Q: What does r2SCAN on HSE06 geometries give for the (Mn_Ga–Hᵢ) defect complex in wurtzite GaN [No. 186] (charge 0, spin 5/2, about C3v symmetry, nucleus: Ga with 4 N at 1.93 to 1.95 Å, 3.85 Å from the atom with the most spin, mean of 3 alike) (remark: the isotropic part lacks core polarization; in a test radical the isotropic part was over 25% off the all-electron value)?
A: The Fermi contact term for ⁶⁹Ga is -0.85 MHz and the anisotropic part (A∥ − a_iso)/2 of the ⁶⁹Ga hyperfine interaction is 0.28 MHz.